Calculated properties

With DFT (PBE), we obtain for VWO5 (Amm2) a density of states within about 0.2 eV of the Fermi level of 0.309 states/eV per atom, a spin polarisation near the Fermi level of 75.39 % and a largest spin moment on one atom of 0.922 μB.
Calculations on GeSiCSn (Pmm2) (at a pressure of 4 GPa) with DFT (PBE) yield a density of states within about 0.2 eV of the Fermi level of 0.266 states/eV per atom and a mean Fermi velocity of 8.395 10⁵ m/s.
Calculations on Sr2RuNbO6 (P4/mmm) with PW91 yield a density of states within about 0.2 eV of the Fermi level of 0.237 states/eV per atom and a largest spin moment on one atom of 0.866 μB.
With DFT (PBEsol), we obtain for Mo2O3S3 (C2/m) (at a pressure of 7.5 GPa) a density of states within about 0.2 eV of the Fermi level of 0.315 states/eV per atom.
With DFT (PBE), we obtain for La2Ni2Ga3Al (Amm2) (-1.5% biaxial strain in the (010) plane) a density of states within about 0.2 eV of the Fermi level of 0.690 states/eV per atom, an energy relative to the unstrained cell of 5.649 meV/atom and a mean in-plane stress, positive in tension of -2.848 GPa.
Calculations on In4AlPSb4 (P4mm) (at a pressure of 8 GPa) with DFT (PBEsol) (remark: doubtful) yield a density of states within about 0.2 eV of the Fermi level of 0.472 states/eV per atom.
With vdW-DF-C09, we obtain for YAlGe (Cmcm) a density of states within about 0.2 eV of the Fermi level of 0.259 states/eV per atom.
With DFT (PBEsol), we obtain for hcp magnesium metal ((0001) in-plane biaxial strain of +1%) a density of states within about 0.2 eV of the Fermi level of 0.415 states/eV per atom, a mean Fermi velocity of 10.00 10⁵ m/s, an energy relative to the unstrained cell of 1.032 meV/atom and a mean in-plane stress, positive in tension of 0.747 GPa.
Calculations on Ga3NPAs (P3m1) with DFT (PBEsol) yield a density of states within about 0.2 eV of the Fermi level of 0.089 states/eV per atom.
Calculations on TiNbO4 (Cmmm) (shear strain of +2.25% between the [010] and [001] directions) with DFT (PBE) yield a density of states within about 0.2 eV of the Fermi level of 0.607 states/eV per atom, an energy relative to the unstrained cell of 1.731 meV/atom and a shear stress of 2.184 GPa.
Calculations on VSeTe (P-6m2) ((0001) in-plane biaxial strain of -1.2%) with DFT (LDA) yield a density of states within about 0.2 eV of the Fermi level of 0.870 states/eV per atom, a spin polarisation near the Fermi level of -17.93 % and a largest spin moment on one atom of 0.643 μB.
With DFT (LDA), we obtain for Co4HfNbSi4 (Cmmm) (+2.4% biaxial strain in the (010) plane, other dimensions held) a density of states within about 0.2 eV of the Fermi level of 0.574 states/eV per atom, an energy relative to the unstrained cell of 21.86 meV/atom and a mean in-plane stress, positive in tension of 10.79 GPa.
With optB88-vdW, we obtain for rock-salt ZrN (Fm-3m) a density of states within about 0.2 eV of the Fermi level of 0.341 states/eV per atom and a mean Fermi velocity of 10.05 10⁵ m/s.
With DFT (PBEsol), we obtain for BaPd2As2 (I4/mmm) (initial space group C2/m) (remark: doubtful) a density of states within about 0.2 eV of the Fermi level of 0.468 states/eV per atom and an energy relative to the P4/mmm structure of -27.81 meV/atom.
In the lab, unstrained Mn0.50Zn0.50 (alloy, β1, CsCl type, Pm-3m) shows an ordered moment of 3.4 μB (for Mn, canted, total Mn moment, neutron diffraction). With DFT (PBEsol), we obtain for MnZn (Pm-3m) (+2% (110) biaxial strain, out-of-plane dimension fixed) a density of states within about 0.2 eV of the Fermi level of 0.539 states/eV per atom, a mean Fermi velocity of 2.842 10⁵ m/s, a largest spin moment on one atom of 2.881 μB, an energy relative to the unstrained cell of 9.747 meV/atom and a mean in-plane stress, positive in tension of 5.707 GPa.
With DFT (r2SCAN), we obtain for Ti3Mn3InSb (Amm2) (+2.4% biaxial strain in the (001) plane) (remark: doubtful) a density of states within about 0.2 eV of the Fermi level of 0.677 states/eV per atom, a spin polarisation near the Fermi level of -9.21 % and a largest spin moment on one atom of 3.432 μB.
Calculations on TaNbN2 (P3m1) with DFT (PBEsol) yield a density of states within about 0.2 eV of the Fermi level of 0.248 states/eV per atom and a mean Fermi velocity of 3.262 10⁵ m/s.
Calculations on InCd3 (Pm-3m) with DFT (r2SCAN) yield a density of states within about 0.2 eV of the Fermi level of 0.326 states/eV per atom, a mean Fermi velocity of 14.79 10⁵ m/s, an elastic constant C11 of 82.80 GPa, an elastic constant C12 of 35.79 GPa and an elastic constant C44 of -1.41 GPa.
With optB86b-vdW, we obtain for Ti2RuCu (P4/mmm) a density of states within about 0.2 eV of the Fermi level of 0.970 states/eV per atom and a mean Fermi velocity of 2.611 10⁵ m/s.
With revPBE, we obtain for KBi2 (Fd-3m) (+3.6% (001) biaxial strain, out-of-plane dimension fixed) (remark: doubtful) a density of states within about 0.2 eV of the Fermi level of 0.629 states/eV per atom.
With WC, we obtain for HgInO2 (R-3m) a density of states within about 0.2 eV of the Fermi level of 0.392 states/eV per atom and a mean Fermi velocity of 3.478 10⁵ m/s.
With DFT (PBEsol), we obtain for Co3Ru2PtSi3 (Amm2) (on the lattice of Pd3Ru2PtSi3) a density of states within about 0.2 eV of the Fermi level of 1.026 states/eV per atom, a spin polarisation near the Fermi level of -47.89 % and a largest spin moment on one atom of 1.524 μB.
Calculations on a two-dimensional structure of NbSSe with DFT (PBEsol) yield a density of states within about 0.2 eV of the Fermi level of 0.890 states/eV per atom and a mean in-plane Young's modulus of the sheet of 90.38 N/m.
Calculations on L12 HfIr3 with r²SCAN+rVV10 yield a density of states within about 0.2 eV of the Fermi level of 0.631 states/eV per atom, a mean Fermi velocity of 5.180 10⁵ m/s, a shear modulus (Hill average) of 174.2 GPa, a Young's modulus (Hill average) of 440.4 GPa, an elastic constant C11 of 465.5 GPa and an elastic constant C12 of 234.2 GPa.